Calculated properties

the reaction Pt(MeCp)(CH3)2* → Pt(MeCp)(CH3)* + CH3* on Pt(111) was studied in rev-vdW-DF2, where its breaking Pt-C bond distance at the TS equals 2.19 Å, its modulus of the imaginary harmonic frequency of the transition structure on a rigid slab equals 259 cm⁻¹, its net QTAIM charge on the adsorbate in the transition state equals 0.26 e and its zero-point energy contribution to the forward activation barrier equals -0.07 eV. the reaction Pt(CH3)(Cp)* → Pt(CH3)* + (Cp)* on Si-terminated PtSi(011) (axes b < a < c) was studied in rev-vdW-DF2, where its breaking Pt-C bond distance at the TS equals 2.54 Å, its modulus of the imaginary harmonic frequency of the transition structure on a rigid slab equals 133 cm⁻¹, its net QTAIM charge on the adsorbate in the transition state equals -1.33 e and its zero-point energy contribution to the forward activation barrier equals -0.08 eV.